Computed values

compound, space group, case, theory, result
intermetallic MnPd₄Ag, "P4/mmm, #123", -, DFT-r2SCAN, largest atomic magnetic moment 4.19 μ_B; net magnetization 0.00 T; magnitude of the spin polarisation P at the Fermi energy 0.00 %; energetic preference for ferromagnetism over the lowest-lying alternative ordering -17 meV per magnetic atom
Zr₂TeBr₂, "P6₃/mmc, #194", -, r²SCAN+D4, G 18 GPa; modulus of elasticity 47 GPa
strontium technetium oxide (Sr₄Tc₅O₁₅), "P4/m, #83", (110) facet, DFT-r2SCAN, surface energy γ 1.32 J/m2
Be₆MgC₂N₂, "R3̄m, #166", no spin, DFT-r2SCAN, volume per atom 7.1 Å^3/atom